With HSE06, we obtain for a native O interstitial in β-HfMo2O8 a transition level ε(+2/0) measured from the VBM of 1.82 eV, a transition level ε(+2/0) measured down from the CBM of 2.56 eV, a transition level ε(0/-2) measured from the VBM of 3.32 eV and a transition level ε(0/-2) measured down from the CBM of 1.05 eV.
With r2SCAN with HSE06 band edges, we obtain for a C atom occupying an O lattice site in Mg3O6W (space group R-3) (site 18f at 0.02 0.19 0.89) (remark: further charges may be stable) a transition level ε(+4/+1) measured from the VBM of 2.91 eV, a transition level ε(+4/+1) measured down from the CBM of 1.89 eV, a transition level ε(+1/-2) measured from the VBM of 3.38 eV and a transition level ε(+1/-2) measured down from the CBM of 1.43 eV.
With r2SCAN with HSE06 band edges, we obtain for a Li atom occupying a Ca lattice site in CaGeO5Zr (space group P-1) (in the growth that favours it most) (remark: further charges may be stable) an E_form at the VBM (q = +2) of 0.60 eV, an E_form at the VBM (q = +1) of 1.30 eV, an E_form at the VBM (q = 0) of 1.82 eV and an E_form at the VBM (q = -1) of 3.27 eV.
With r2SCAN with HSE06 band edges, we obtain for an Y vacancy in C3N6Y2 (space group C2/m) (remark: further charges may be stable) a transition level ε(-2/-3) measured from the VBM of 1.84 eV and a transition level ε(-2/-3) measured down from the CBM of 1.73 eV.
With r2SCAN+rVV10 with HSE06 band edges, we obtain for a native As interstitial in CuAu-I-type GaSb0.5As0.5 (in the growth that favours it most) a formation energy (EF = Eg/2) of 2.92 eV.
With r2SCAN with HSE06 band edges, we obtain for a Li atom occupying a Hg lattice site in HgNa2O2 (space group I4/mmm) (remark: further charges may be stable) an unpaired-spin count for q = 0 of 1 and an unpaired-spin count for q = -1 of 0.00.
With r2SCAN, we obtain for Cu_i migration in monoclinic HfO2 (charge state +1) an Em in the (1 0 0) plane of 1.86 eV and an upper bound for the barrier height of long-range 3-D migration of 2.55 eV.
With r2SCAN with HSE06 band edges, we obtain for a La vacancy in La2O2Se (space group P-3m1) a transition level ε(+1/-2) measured from the VBM of 0.88 eV, a transition level ε(+1/-2) measured down from the CBM of 2.50 eV, a transition level ε(-2/-3) measured from the VBM of 0.99 eV and a transition level ε(-2/-3) measured down from the CBM of 2.40 eV.
Calculations on the (100) surface of NiO8S2Sn (space group C2/m) (outermost layer half a plane of O, subsurface O, from the bulk band edges) with r2SCAN+U yield an ionisation energy of 8.01 eV.
Calculations on an As vacancy adjacent to a Be atom occupying a B lattice site in cubic AsB with HSE06 (remark: Be_B–v_As(-1) can rearrange into a lower defect; Be_B–v_As can rearrange into a lower defect; shallow levels aren't counted) yield a minimum stable charge of -1 e.
With r2SCAN with HSE06 band edges, we obtain for an Ag vacancy in AgCuO2 (space group C2/m) (in equilibrium with the phases into which the crystal would decompose) an E_form at the VBM (q = 0) of 1.48 eV and an E_form at the VBM (q = -1) of 1.57 eV.
With r2SCAN, we obtain for the (010) surface of AuLiS (space group Fddd) (outermost layer S, subsurface half a plane of Li and 2 Au) a γ_surf of 0.47 J m-2.
With r2SCAN, we obtain for the (001) surface of monoclinic double perovskite NbO6ScSr2 (outermost layer Sr2O2, subsurface 2 O, from the bulk band edges) an ionisation energy of 4.31 eV.
With r2SCAN, we obtain for the (100) surface of Hf3InB (space group Pm-3m) (ending in Hf2B over HfIn) a vacuum work function of 4.39 eV.
With r2SCAN on a learned potential's paths, we obtain for Ti migration by the vacancy mechanism in Ti8Co2Bi (space group C2/m) (path: the easiest) a barrier height for migration of 0.26 eV.
Calculations on a configurationally random alloy of SnTe0.1S0.9 (space group Pnma) with r2SCAN+rVV10 yield a ΔEf of -0.48 eV atom⁻¹.